| Compound | Space group | Case | Method | Result |
|---|---|---|---|---|
| Ba4Au2O | P21/m | - | DFT-r2SCAN | density of states within about 0.4 eV of the Fermi level 0.663 states/eV per atom |
| Sn3SSe3Te2 | P3m1 | P3m1 configuration, 25% heteroatomic pairs | r2SCAN+rVV10 | density of states within about 0.4 eV of the Fermi level 0.232 states/eV per atom |
| ordered ZrTe0.5Se0.5 | Pmc2_1 | - | DFT-r2SCAN | density of states within about 0.4 eV of the Fermi level 0.395 states/eV per atom |
| In3Rh | P4_2/mnm | - | DFT-r2SCAN | density of states within about 0.4 eV of the Fermi level 0.308 states/eV per atom |
| Y2Mo2O7 | Fd-3m | +1% biaxial strain in the (001) plane | DFT-r2SCAN | density of states within about 0.4 eV of the Fermi level 0.223 states/eV per atom; spin polarisation near the Fermi level 99.97 %; largest spin moment on one atom 1.767 μB; energy relative to the unstrained cell 2.494 meV/atom; mean in-plane stress, positive in tension 3.475 GPa |
| WGeSi2O8 | P3 | - | DFT-r2SCAN | density of states within about 0.4 eV of the Fermi level 0.440 states/eV per atom |
| ordered ZrReS0.5Te3.5 | P3m1 | - | rVV10 | density of states within about 0.4 eV of the Fermi level 0.655 states/eV per atom |
| CoNiAlSi2 | Pm | - | DFT-HSE06 | density of states within about 0.4 eV of the Fermi level 0.160 states/eV per atom |
| orthorhombic strontium molybdenum trioxide | - | biaxially strained by +1.6% in the (001) plane | DFT-PBEsol | density of states within about 0.4 eV of the Fermi level 0.375 states/eV per atom; energy relative to the unstrained cell 5.835 meV/atom; mean in-plane stress, positive in tension 4.694 GPa |
| Ti5Ni6Al | Immm | - | DFT-HSE06 | density of states within about 0.4 eV of the Fermi level 0.603 states/eV per atom |
| AuV3N | Pm-3m | - | DFT-PBEsol | density of states within about 0.4 eV of the Fermi level 1.001 states/eV per atom |
| Pt3NiSi8 | Pm-3m | biaxially strained by +2.4% in the (110) plane | SCAN+rVV10 | density of states within about 0.4 eV of the Fermi level 0.286 states/eV per atom; mean in-plane stress, positive in tension 5.227 GPa |
| Au2CuAlTe4 | P1 | - | rev-vdW-DF2 | density of states within about 0.4 eV of the Fermi level 0.522 states/eV per atom |
| ordered Lu4FeIn0.5Ga2.5 | I4/mmm | - | r2SCAN+rVV10 | density of states within about 0.4 eV of the Fermi level 0.393 states/eV per atom |
| Mn2Cu9Sb | P4/mmm | at 1.5 GPa | DFT-PBEsol | density of states within about 0.4 eV of the Fermi level 0.534 states/eV per atom; spin polarisation near the Fermi level -45.13 %; largest spin moment on one atom 3.630 μB |
| ZnAgCaSi2 | F222 | I-4m2-ordered | DFT-PBEsol | density of states within about 0.4 eV of the Fermi level 0.205 states/eV per atom |